Simulation summary

oxygen vacancy (V_O) close to the interface between amorphous HfO2 and amorphous InGaZn4O7, 5.4 Å into the amorphous HfO2 from interface 1, at a site bonded to 3 Hf
functional: r2SCAN
remark: one site in one model; shallow levels aren't counted; the defect moves or rebonds away from this site; a lower structure may be missing
stable charge across the gap of amorphous InGaZn4O7: 2 e

oxygen vacancy with 2 incorporated hydrogen atoms near the interface of amorphous Al2O3 on amorphous InGaZn4O7, 0.4 Å into the amorphous Al2O3 from interface 2
functional: r2SCAN
remark: one site in one model; shallow levels aren't counted; the passivant doesn't stay bonded at the defect; a nearby site is lower; a lower state of another sort isn't counted; includes a wider rearrangement of the stack
stable charge across the gap of amorphous InGaZn4O7: 4 e